compound, space group, system, functional, remark, result
Z-phase TaCrN, "P4/nmm, tetragonal", -, DFT-LDA, -, density of states within about 0.2 eV of the Fermi level 0.361 states/eV per atom
AlVW, "P3m1, trigonal", -, WC, -, density of states within about 0.2 eV of the Fermi level 0.455 states/eV per atom; mean Fermi velocity 3.624 10⁵ m/s
WVN, "P2/m, monoclinic", -, mBEEF, -, density of states within about 0.2 eV of the Fermi level 0.507 states/eV per atom
BaPdCdGa, "R3m, rhombohedral", -2% uniaxial strain along [0001], hybrid DFT (HSE06), -, "density of states within about 0.2 eV of the Fermi level 0.494 states/eV per atom; mean Fermi velocity 5.940 10⁵ m/s; energy relative to the unstrained cell 1.803 meV/atom; uniaxial stress, positive in tension -1.073 GPa"
Nb2PtNi, "P4/mmm, tetragonal", -, r²SCAN-L, -, density of states within about 0.2 eV of the Fermi level 0.787 states/eV per atom
TaRh2Ru, "P4/mmm, tetragonal", on the lattice of TaRh2Ni, DFT-LDA, -, density of states within about 0.2 eV of the Fermi level 0.709 states/eV per atom; mean Fermi velocity 5.207 10⁵ m/s
BaPdNiSi, "R3m, rhombohedral", on the lattice of BaPdNiGa, DFT-LDA, -, density of states within about 0.2 eV of the Fermi level 0.679 states/eV per atom; mean Fermi velocity 4.587 10⁵ m/s
Au2InSn, "Pm, monoclinic", -, HSEsol, -, density of states within about 0.2 eV of the Fermi level 0.290 states/eV per atom; mean Fermi velocity 11.74 10⁵ m/s
ScMoV4, F-43m, -, vdW-DF2, -, density of states within about 0.2 eV of the Fermi level 1.841 states/eV per atom
ZrSn2Se4Te2, P3m1, +0.75% biaxial strain in the (0001) plane, r²SCAN-L, -, density of states within about 0.2 eV of the Fermi level 0.123 states/eV per atom
TiS, P63/mmc, -1.6% biaxial strain in the (10-10) plane, HISS, "doubtful: the average over energy may be far from the value at the Fermi level itself, and can even change the other way", density of states within about 0.2 eV of the Fermi level 0.305 states/eV per atom
YCuGa2Al4, "P4/mmm, tetragonal", -, DFT-LDA, -, density of states within about 0.2 eV of the Fermi level 0.305 states/eV per atom
CaGa3Al, "I4mm, tetragonal", at 4 GPa, AM05, -, density of states within about 0.2 eV of the Fermi level 0.179 states/eV per atom
CaLaIr, "I4mm, tetragonal", on the lattice of CaLaNi, DFT (PBEsol), doubtful, density of states within about 0.2 eV of the Fermi level 0.650 states/eV per atom; mean Fermi velocity 2.200 10⁵ m/s
Y3PdAg2, "P4/mmm, tetragonal", on the lattice of Sc3PdAg2, TM, -, density of states within about 0.2 eV of the Fermi level 0.759 states/eV per atom
ScSbS, "P4/nmm, tetragonal", -, hybrid DFT (HSE06), -, density of states within about 0.2 eV of the Fermi level 0.344 states/eV per atom